Computed values

InPd4Au (Cmmm)
functional: DFT (r2SCAN)
density of electronic states g(E) within roughly 0.2 eV on either side of the Fermi level: 0.369 states/eV per atom
G_VRH: 44.47 GPa
polycrystalline Young's modulus (Hill): 122.2 GPa
Poisson's ratio νH in the Hill approximation: 0.374
longitudinal sound velocity vl (polycrystalline): 4.172 km/s
polycrystalline shear wave velocity: 1.871 km/s